Simulation summary

monoclinic zirconium(IV) oxide in P2_1/c, F-Sr pair (F_O–Sr_Zr), charge -1, on the O site with 3 Zr at 2.05 to 2.16 Å, atom: Sr with 6 O at 2.28 to 2.45 Å and 1 F at 2.31 Å, part of the defect
functional: DFT (r2SCAN)
ground-state Bader charge of Sr: 1.59 e

monoclinic HfO2 in P21/c, Sr on Hf's site next to interstitial Li, charge -1, atom: Sr with 7 O at 2.28 to 2.51 Å, part of the defect
functional: DFT (r2SCAN)
ground-state Bader charge of Sr: 1.58 e

hexagonal La2O3 in P-3m1, Al on La's site next to Sr on La's site, charge -1, atom: Sr with 7 O at 2.40 to 2.83 Å, part of the defect
functional: DFT (r2SCAN)
ground-state Bader charge of Sr: 1.57 e

Sr atom dissolved interstitially in amorphous La2O3, charge: +2, configurational average over supercells
functional: DFT (r2SCAN)
remark: a learned potential made the glass; a saddle is unconfirmed
QTAIM charge of Sr at the transition state of migration: 1.49 e
total magnetic moment at the transition state of migration: 0.0 μ_B
nearest-neighbor distance of Sr at the transition state of migration: 2.27 angstrom
saddle-point strain energy of the amorphous network during migration: 2.83 eV